Simulation summary

r2SCAN+rVV10 on rev-vdW-DF2 geometries run on Rh(111) (clean surface), ordered monolayer of the alcohol C10H5F17O (R-OH → RO* + ½ H2, R = 1H,1H,2H,2H-perfluorodecyl), 2.68 molecules per nm², 1 per cell (remark: this kind of calculation missed its lab check; such changes were mostly too negative) finished: WF shift vs. uncoated substrate = -0.64 eV
r2SCAN+rVV10 on rev-vdW-DF2 geometries run on uncoated RuAl(110) substrate, ordered monolayer of the carboxylic acid C13H10O2 (R-COOH → RCOO* + ½ H2, R = biphenyl-4-yl), 3.99 molecules per nm², 2 per cell (remark: this kind of calculation missed its lab check; r2SCAN+rVV10's magnetism here may be an artefact; such changes were mostly too negative) finished: WF shift vs. uncoated substrate = -1.39 eV